First-principles data

crystal	case	functional	remark	formation energy relative to the as-built neutral site at charge 0 [eV]
regular O atom (as a self-trapping site) near the interface of amorphous HfO2 on amorphous In3GaZn2O8	4.3 Å into the amorphous In3GaZn2O8 from interface 2, at a site bonded to 3 In, Fermi level at the VBM of amorphous In3GaZn2O8	r2SCAN	one site in one model; not checked against measurements	0.00